Simulation summary

At the r2SCAN+rVV10 level, a surface O atom (bonded to Si, and to Sb of the adsorbate; 0.3 Å below the adsorbate-free surface's top heavy atom) beside the adsorbed product of the step O-SbCl2* + H → O-SbCl* + HCl (earlier: SbCl3 binds at O-H and loses Cl as HCl) on α-cristobalite SiO2(101) slab with single (Q3) silanols at a coverage of 4.9 nm⁻² (coverage 0.61 per nm²) (remark: the product may have lower forms) shows a d(O–Si) of 1.60 Å and a surface–adsorbate O–Sb bond length of 1.94 Å.